Computed values

Formula, Case, Functional, Remark, ¹⁷O quadrupole coupling constant (C_Q) [MHz], η (EFG)
amorphous InGaZnO4, "O atom (bonded to 2 In and 1 Ga; 3.38 Å from the defect) at interstitial H (charge -1; as H on metal; nearest metals In at 1.9 Å, In at 1.9 Å, Ga at 2.8 Å, Ga at 2.8 Å and Zn at 3.2 Å)", DFT (r2SCAN), such values missed their lab check; a learned potential made the glass; usually not the lowest form at this charge; includes a lasting rearrangement of the glass, 4.22, 0.21